PBEsol gives Mg₂SiO₄ (dimagnesium silicate) [P-3m1] (+2.4% strain applied along the [1-100] axis) a min. optical phonon freq. at Γ (imag. as negative) of 146.3 1/cm, a ⟨ε∞⟩ of 2.892 and an isotropically averaged refractive index n(λ → ∞) of 1.700. As measured, unstrained Mg2SiO4 (olivine) has a refractive index of 1.651 (at 589 nm, mean index).

WC gives Sn₃Ge₂Si [I-4m2] a theoretical electronic band gap of 0.0 eV.

vdW-DF-cx predicts that CdMgTe₂ [P-4m2] has a V/N of 34 A^3/atom.

MGGAC predicts that Ga₃Cu₂ [P-3m1] has a theoretical electronic band gap of 0.0 eV.